DFT results

Q: What does HSE give for LaBi$_{2}$O$_{4}$Cl in P4/mmm?
A: The conduction-band effective mass is 0.30 m_e.

Task: estimate the GGA-PBEsol result for Mg2BeCd3Te6 in P3m1 (-1.5% biaxial strain in the (0001) plane, other dimensions held).
Answer: conduction-band effective mass 0.12 m_e